According to BEEF-vdW on rescaled rev-vdW-DF2 geometries, the Al₃Sc(111) slab with one N atom substituted at the Sc site 4.9 Å below its Al/Sc-terminated surface (off-site relaxation of N) (remark: the same calculation in rev-vdW-DF2 missed its lab check on pure metals) has a ΔE for host + NH₃(g) → host with N in place of one Sc + 3/2 H₂(g) + Sc(s) of 2.55 eV.